DFT results

| Crystal | Space group | Case | Functional | Remark | Result |
|---|---|---|---|---|---|
| wurtzite ZnO | P63mc | Li on Zn's site, in its lowest form at each charge | DD-r²SCAN | unreliable, as a carrier is only weakly bound; not checked against measurements | slope of the formation energy with tensile biaxial strain in the (001) plane (charge 0) 48 meV/%; slope of the formation energy with tensile strain under uniaxial stress along [100] (charge 0, minimum over orientations) 4 meV/%; slope of the formation energy with tensile strain under uniaxial stress along [100] (charge 0, maximum over orientations) 17 meV/% |
| SiCl4 adsorbed on 4H-SiC(000-1), with one H on each top C atom | - | coverage 1.02 per nm², intact | r²SCAN+rVV10 | - | net Bader charge on the adsorbate -0.01 e; vacuum level shift on adsorption -0.02 eV |
| gaseous [GeI2]2 | - | - | PBE0-D3(BJ) | - | dipole moment 1.59 D; HOMO energy -7.06 eV; calculated HOMO-LUMO gap 4.43 eV; zero-point energy 8.4 kJ/mol; standard entropy at 298 K 487 J/(mol K); harmonic wavenumber of the strongest infrared band 224 cm-1 |
| CH2OH adsorbed on Al-terminated θ-CuAl2(001) | - | - | optB88-vdW//rev-vdW-DF2 | the same calculation in rev-vdW-DF2 missed its lab check | formation energy (against CH4(g), H2O(g) and H2(g)) 0.68 eV |
| V | Im3̄m, No. 229 | N trapped at a vacancy, N neighboring 5 V, incl. vacancy formation, μ_N from NH₃ with H₂ as product | PBEsol on rescaled r²SCAN geometries | not checked against measurements; run without spin, though r2SCAN would give the crystal moments; a site further from the vacancy may bind it more | solution energy (without zero-point energy) 0.65 eV; solution energy (with zero-point energy from r2SCAN) 0.24 eV |
| SiN adsorbed on Mo(321) | - | - | rev-vdW-DF2 | - | net Bader charge on the adsorbate -1.09 e; work function change on adsorption (one adsorbate per 1.11 nm²) 0.05 eV; highest harmonic wavenumber of the adsorbate 795 cm-1 |
| pristine α-Al₂O₃(0001) | - | ordered monolayer of the carboxylic acid C5H10O2 (R-COOH → RCOO* + H*, R = butyl, H* on a surface anion) | optB88-vdW on rev-vdW-DF2 geometries | this kind of calculation missed its lab check; at one density or more, a surface atom has sunk, which raises the work function, and another form may be as low | packing density with the lowest energy per molecule (out of 2.56, 3.41 and 5.11) 2.56 molecules/nm² |
| gaseous ZnMe2 | - | name: dimethylzinc | CCSD(T)//ωB97X-D3(BJ) | - | vertical ionization energy 9.48 eV |
| clean (111) surface of copper | - | reaction C4H10N* + H2 → BuNH2 + H* at a full inhibitor layer of butylamine (bound by BuNH2 → C4H10N* + ½ H2; 6.1 per nm²), surface cell area 1.48 nm² | r²SCAN+rVV10 | an unconfirmed saddle; the saddle may be that of another motion | H-N distance at the transition state (a bond that the reaction forms) 2.34 Å; H-H distance at the transition state (a bond that the reaction breaks) 0.76 Å; N-Cu distance at the transition state (a bond that the reaction breaks, shorter of two) 1.89 Å; N-Cu distance at the transition state (a bond that the reaction breaks, longer of two) 2.77 Å; lower bound on the transition state's imaginary frequency 98 cm-1 |
| initially bare amorphous InGaZnO₄ slab with 7.7 O/nm² removed and 2 Cl added in place of each | - | removal of one surface atom as ZnCl2(g), 1.16 nm² supercell | rev-vdW-DF2//r²SCAN+rVV10 | not checked against measurements; a rebuilt layer, which a real surface needn't reach; an upper bound; one patch of a glass that a learned potential made | removal energy (at the easiest site found, with any ligands taken from the surface) 1.12 eV |
| SiGe cluster model Si(GeH₃)₃-H undergoing Si-H oxidation by aqueous HO₂⁻ | - | stepwise oxidation mechanism, 3 additional explicit waters, etchant concentration 1 mol/L | ωB97M-V/SMD//B3LYP-D4 | this method missed its lab check | Gibbs energy of the reactant complex relative to the separated reactants (25 °C) 18.4 kJ/mol; Gibbs energy of the first transition state relative to the separated reactants (Si-O forms, 25 °C) 35.6 kJ/mol; Gibbs energy of the intermediate relative to the separated reactants (adduct, 25 °C) 17.2 kJ/mol; Gibbs energy of the product complex relative to the separated reactants (25 °C) -409.2 kJ/mol |
| bare W(110) | - | surface W atom (bonded to 10 W, and to N of the adsorbate; level with the adsorbate-free surface's top heavy atom; one of 4 alike) beside adsorbed atomic N, coverage 0.88 per nm² | r²SCAN+rVV10 | - | shortest bond length W-W 2.73 Å; longest bond length W-W 3.23 Å; bond length W-N (to the adsorbate) 1.95 Å |
| amorphous InGaZnO_x (In/Ga/Zn molar ratio 4/1/1) | - | In atom (bonded to 6 O; to 5 O without the defect; 3.92 Å from the defect) at an O vacancy (charge +2; the missing O was bonded to 2 In and 1 Ga; nearest metals In at 2.1 Å, In at 2.2 Å, Ga at 2.2 Å, In at 3.2 Å and In at 3.9 Å) | r2SCAN | not checked against measurements; a learned potential made the glass; without the cell's charged background, about 0.2 eV higher per unit of positive charge; with the core hole its sign may differ | initial-state In 1s binding-energy shift (relative to its element's mean in the defect-free film) 0.45 eV; initial-state In 1s binding-energy shift (relative to the same atom without the defect) 0.33 eV |
| Au | Fm3̄m, No. 225 | interstitial H diffusion, at the highest-energy saddle point for 3D diffusion, H coordinated by 4 Au | r2SCAN | - | Bader charge of H 0.00 e; Bader volume of H 2.8 Å³ |
| bixbyite In₂O₃ | Ia3̄, No. 206 | nearest-neighbor N_O–Si_In pair, charge 0, C1 symmetry, atom: the defect's N, with 1 Si, 3 In and 1 O as neighbours | r2SCAN | the structure may be metastable in r2SCAN | on-site force constant (stiffest axis, with all other atoms held) 32.4 eV/Å²; on-site force constant (middle axis, with all other atoms held) 12.7 eV/Å²; on-site force constant (softest axis, with all other atoms held) 12.5 eV/Å² |
| aluminum adatom on a (211)-oriented, Al/Ni-terminated surface of CsCl-structure NiAl | - | unreconstructed surface | RPBE | the same calculation in r2SCAN missed its lab check on pure metals' adatoms | migration barrier (along [01-1]) 1.11 eV; activation energy of diffusion, formation plus migration (along [01-1], stoichiometric crystal at 300 °C) 1.45 eV; migration barrier (across [01-1]) 0.73 eV; activation energy of diffusion, formation plus migration (across [01-1], stoichiometric crystal at 300 °C) 1.07 eV |